Formula & System & Method & Remark & Highest harmonic wavenumber of the defect's atoms, with the host held [cm-1] & Bader charge of that Cl [e] \\
\hline
substitutional chlorine impurity (Cl_O) in an amorphous oxide of Ga and Zn in the atomic ratio 1:5 & charge +1, as a chloride ion, with Cl bonded to Zn at 2.45 Å, Zn at 2.49 Å, Zn at 2.54 Å & r2SCAN & a learned potential made the glass & 202 & -0.66 \\